Crystal & Method & Remark & Result \\
\hline
gas-phase reaction [CH3][N]1[SiH]2[N]([CH3])[C]12[CH3] → [CH3][N]1[Si]2[N]([CH3])[C]12[CH3] + H & ωB97M(2)//PBE0-D3(BJ) & not checked against measurements & reaction enthalpy at 298 K 307.5 kJ/mol \\
gas-phase reaction Se(SiH3)2⁻ → Se(SiH3)⁻ + SiH3 & ωB97M-V//ωB97X-D3(BJ) & not checked against measurements; the ion is at best metastable & dissociation energy at 0 K 0.63 eV \\